First-principles data

OH-covered amorphous HfO$_2$ (6.7 nm⁻²) at a HCl coverage of 5.0 nm⁻², reaction HCl(g) → HCl(surface, split or whole), 1.20 nm² cell by RPA@PBEsol//r²SCAN+rVV10 (remark: not checked against measurements; a rebuilt layer, which a real surface needn't reach; one patch of a glass that a learned potential made) → mean energy change of the reaction on going from zero to this coverage -1.07 eV
rearranged form of α-cristobalite SiO2(101) with NH2, after replacing 2.5 NH2 per nm² by Cl, reaction NH2(surface) + HCl(g) → Cl(surface) + NH3(g), 1.63 nm² cell by r²SCAN+rVV10 (remark: not checked against measurements; the surface is metastable, as it has a lower form) → mean energy change of the reaction on going from zero to this coverage -0.31 eV, mean differential reaction energy over the coverage step from 1.2 per nm² to this coverage -0.30 eV
H adsorbed on clean Si(100)-p(2×2) with tilted dimers, 8.5 atoms/nm², reaction H(g) → H(surface), 1.18 nm² cell by RPBE//r²SCAN+rVV10 (remark: r2SCAN+rVV10 missed its lab check on metals; a rebuilt layer, which a real surface needn't reach) → mean energy change of the reaction on going from zero to this coverage -2.98 eV
hydroxylated anatase TiO$_2$(001), with 4.7 terminal OH per nm², after replacing 0.8 OH per nm² by Br, reaction OH(surface) + 1/2 Br2(g) → Br(surface) + 1/2 O2(g) + 1/2 H2(g), 1.28 nm² cell by r²SCAN+rVV10 (remark: not checked against measurements; a rebuilt layer, which a real surface needn't reach) → mean energy change of the reaction on going from zero to this coverage 1.86 eV
initially bare Rh(100), after adsorbing 10.5 O per nm², reaction H2O(g) → O(surface) + H2(g), 1.15 nm² cell by r²SCAN+rVV10 (remark: this method missed its lab check; a rebuilt layer, which a real surface needn't reach; its electronic state is in doubt) → mean energy change of the reaction on going from zero to this coverage 0.54 eV
Br adsorbed on clean Cu(110), coverage 11.2 nm⁻², reaction Br(g) → Br(surface), 0.72 nm² cell by RPBE//r²SCAN+rVV10 (remark: r2SCAN+rVV10 missed its lab check; a rebuilt layer, which a real surface needn't reach) → mean energy change of the reaction on going from zero to this coverage -2.15 eV
initially bare Al(111), after adsorbing 14.5 Br per nm², reaction HBr(g) → Br(surface) + 1/2 H2(g), 0.83 nm² cell by rev-vdW-DF2//r²SCAN+rVV10 (remark: r2SCAN+rVV10 missed its lab check; a rebuilt layer, which a real surface needn't reach) → mean energy change of the reaction on going from zero to this coverage -1.26 eV
N adsorbed on clean Mo(110), coverage 4.8 nm⁻², reaction N(g) → N(surface), 0.84 nm² cell by rev-vdW-DF2//r²SCAN+rVV10 (remark: r2SCAN+rVV10 missed its lab check) → mean energy change of the reaction on going from zero to this coverage -7.03 eV
(10-10) surface of wurtzite ZnO with 0.7 HBr per nm² adsorbed on the bare surface, reaction HBr(g) → HBr(surface, split or whole), 1.34 nm² cell by HSE06//r²SCAN+rVV10 (remark: not checked against measurements) → mean energy change of the reaction on going from zero to this coverage -2.20 eV
amorphous Si$_3$N$_4$ with NH$_2$ and NH (rearranged, 3.4 NH$_2$/nm² replaced by Cl), reaction NH2(surface) + HCl(g) → Cl(surface) + NH3(g), 1.16 nm² cell by RPBE//r²SCAN+rVV10 (remark: not checked against measurements; a rebuilt layer, which a real surface needn't reach; its edge-sharing tetrahedra may be unusually reactive; one patch of a glass that a learned potential made) → mean energy change of the reaction on going from zero to this coverage -0.45 eV, mean differential reaction energy over the coverage step from 2.6 per nm² to this coverage -0.47 eV
S adsorbed on clean Ru(0001), coverage 5.3 nm⁻², reaction 1/2 S2(g) → S(surface), 0.76 nm² cell by RPBE//r²SCAN+rVV10 (remark: r2SCAN+rVV10 missed its lab check) → mean energy change of the reaction on going from zero to this coverage -2.75 eV, mean differential reaction energy over the coverage step from 4.0 per nm² to this coverage -2.33 eV
initially bare Si0.5Ge0.5(100), with buckled dimers (p(2×2)), after adsorbing 6.5 F per nm², reaction 1/2 F2(g) → F(surface), 1.23 nm² cell by RPA@PBEsol//r²SCAN+rVV10 (remark: r2SCAN+rVV10 missed its lab check on metals; a rebuilt layer, which a real surface needn't reach; one random arrangement of the alloy) → mean energy change of the reaction on going from zero to this coverage -4.29 eV